Calculated properties

InCr₆Si (space group Pm3̄, #200), biaxially strained by +1% in the (001) plane; DFT (PBEsol); volume: 12.4 Å³/atom
rock-salt MgSe (space group Fm-3m), at 2 GPa; B3PW91; computed band gap: 3.14 eV; vs experiment: MgSe (zinc blende, F-43m) at ambient pressure: band gap 4.05 eV (300 K)
PtSn₂S₃Se₃ (space group P3m1, #156), external pressure of 3 GPa; HSE06+D3; computed smallest direct gap: 1.922 eV
Cu₃Zr₅ (space group P4/mmm, #123); MACE-MPA-0 (machine-learned potential); bulk modulus: 105 GPa
FeHf₂Si (space group Pmmn, #59); HSE06 hybrid DFT; density of states within about 0.2 eV of the Fermi level: 0.451 states/eV per atom; spin polarisation near the Fermi level: -3.72 %; largest spin moment on one atom: 2.676 μB
Ni₇PdPtRu₃ (space group Fmmm, #69), constrained to the Fe₃PtPdNi₇ lattice; DFT (PBEsol); density of states within about 0.4 eV of the Fermi level: 1.634 states/eV per atom
NiTaTiSi₅ (space group P4/mmm, #123); TM; density of states within about 0.2 eV of the Fermi level: 0.611 states/eV per atom
Ga4Al3N3As4 (space group Imm2); HSE06 hybrid DFT; computed smallest direct gap: 0.712 eV